Simulation summary

Ag2CdSnS3Se (space group Cm, no. 8) | PBEsol (remark: doubtful) | theoretical largest eigenvalue gap in the neighborhood of the Fermi level: 0.283 eV
V3S4 (space group C2/m, no. 12), (110) face, thickness t = 6.1 Å | LDA (remark: not the ground state; doubtful: it includes the strain energy of another functional's geometry) | specific surface energy: 1.3 J/m^2
ordered In0.6Ga0.4As (space group C2, no. 5) | HSE06 | theoretical minimum direct energy gap: 0.682 eV
KLi2Au3P2 (space group R-3m, no. 166) | r2SCAN (remark: doubtful: the cell is unstable against strain in DFT) | C11: -95.97 GPa | C12: 175.8 GPa | C13: 25.57 GPa | C33: 74.87 GPa | C44: -57.84 GPa